Calculated properties

## amorphous SiO₂/largely crystalline HfO₂ with a mixed oxide layer of 75% Sc and 25% Ta
r2SCAN with HSE06's opening results
remark: a learned potential made the glass
computed slab band-gap energy: 4.920 eV

## amorphous SiO₂/largely crystalline HfO₂ with a mixed oxide layer of 75% Mo and 25% La
r2SCAN with HSE06's opening results
remark: a learned potential made the glass
computed slab band-gap energy: 3.143 eV

## amorphous SiO₂/largely crystalline HfO₂ with a layer of Tb oxide at 10.9×10¹⁴ cations/cm²
r2SCAN with HSE06's opening results
remark: a learned potential made the glass; this method failed its lab check; 4f levels left out
computed slab band-gap energy: 4.880 eV

## amorphous SiO₂/largely crystalline HfO₂ with a mixed oxide layer of 50% Al and 50% Eu
r2SCAN with HSE06's opening results
remark: a learned potential made the glass; 4f levels left out
computed slab band-gap energy: 5.041 eV

## amorphous SiO₂/largely crystalline HfO₂ with a mixed oxide layer of 50% Gd and 50% Ge
r2SCAN with HSE06's opening results
remark: a learned potential made the glass; 4f levels left out
computed slab band-gap energy: 4.939 eV

## amorphous SiO₂/largely crystalline HfO₂ with a mixed oxide layer of 50% Sm and 50% Sr
r2SCAN with HSE06's opening results
remark: a learned potential made the glass; 4f levels left out
computed slab band-gap energy: 4.842 eV

## amorphous SiO₂/largely crystalline HfO₂ with a mixed oxide layer of 50% Lu and 50% Sr
r2SCAN with HSE06's opening results
remark: a learned potential made the glass
computed slab band-gap energy: 4.870 eV

## amorphous SiO₂/largely crystalline HfO₂ with a layer of Yb oxide
r2SCAN with HSE06's opening results
remark: a learned potential made the glass; 4f levels left out
computed slab band-gap energy: 4.905 eV

## amorphous SiO₂/largely crystalline HfO₂ with a mixed oxide layer of 75% V and 25% Ge
r2SCAN with HSE06's opening results
remark: a learned potential made the glass
computed slab band-gap energy: 3.052 eV

## amorphous SiO₂/largely crystalline HfO₂ with a mixed oxide layer of 50% Ge and 50% Ra
r2SCAN with HSE06's opening results
remark: a learned potential made the glass
computed slab band-gap energy: 4.483 eV

## amorphous SiO2/largely crystalline HfO2 with an oxide layer of Bi
r2SCAN with HSE06's opening results
remark: a learned potential made the glass
computed slab band-gap energy: 4.107 eV

## amorphous SiO₂/largely crystalline HfO₂ with a mixed oxide layer of 50% Li and 50% U
r2SCAN with HSE06's opening results
remark: a learned potential made the glass
computed slab band-gap energy: 2.738 eV

## a-SiO₂/mostly crystalline HfO₂ interface with a 50/50 Mg/Po mixed-oxide layer at 10.9×10¹⁴ cations per cm²
r2SCAN with HSE06's opening results
remark: a learned potential made the glass; this method failed its lab check
computed slab band-gap energy: 3.761 eV

## amorphous SiO₂/largely crystalline HfO₂ with a mixed oxide layer of 75% W and 25% Mo
r2SCAN with HSE06's opening results
remark: a learned potential made the glass
computed slab band-gap energy: 3.357 eV

## amorphous SiO₂/largely crystalline HfO₂ with a mixed oxide layer of 50% B and 50% Lu
r2SCAN with HSE06's opening results
remark: a learned potential made the glass
computed slab band-gap energy: 4.881 eV

## amorphous SiO2/largely crystalline HfO2 with an oxide layer of 50% B and 50% Ca, at 10.9×10¹⁴ cations/cm²
r2SCAN with HSE06's opening results
remark: a learned potential made the glass; this method failed its lab check
computed slab band-gap energy: 4.919 eV

## amorphous SiO₂/largely crystalline HfO₂ with a mixed oxide layer of 50% Nb and 50% Tb
r2SCAN with HSE06's opening results
remark: a learned potential made the glass; 4f levels left out
computed slab band-gap energy: 4.361 eV

## amorphous SiO₂/largely crystalline HfO₂ with a mixed oxide layer of 75% Mg and 25% Ge
r2SCAN with HSE06's opening results
remark: a learned potential made the glass
computed slab band-gap energy: 4.777 eV

## amorphous SiO₂/largely crystalline HfO₂ with a mixed oxide layer of 50% Ce and 50% Ga
r2SCAN with HSE06's opening results
remark: a learned potential made the glass
computed slab band-gap energy: 2.777 eV

## amorphous SiO2/largely crystalline HfO2 with an oxide layer of 75% Mo and 25% Ge
r2SCAN with HSE06's opening results
remark: a learned potential made the glass
computed slab band-gap energy: 3.068 eV

## amorphous SiO₂/largely crystalline HfO₂ with a mixed oxide layer of 75% Be and 25% Tb
r2SCAN with HSE06's opening results
remark: a learned potential made the glass; 4f levels left out
computed slab band-gap energy: 5.055 eV

## amorphous SiO₂/largely crystalline HfO₂ with a mixed oxide layer of 75% Sr and 25% Eu
r2SCAN with HSE06's opening results
remark: a learned potential made the glass; 4f levels left out
computed slab band-gap energy: 4.856 eV

## amorphous SiO₂/largely crystalline HfO₂ with a layer of Ag oxide
r2SCAN with HSE06's opening results
remark: a learned potential made the glass
computed slab band-gap energy: 3.003 eV

## amorphous SiO₂/largely crystalline HfO₂ with a mixed oxide layer of 75% Ge and 25% Po
r2SCAN with HSE06's opening results
remark: a learned potential made the glass
computed slab band-gap energy: 4.006 eV